When the (131) surface of La6P5 (C2/m) is calculated with r2SCAN, the adsorption energy of whole NH3 in r2SCAN is -0.77 eV.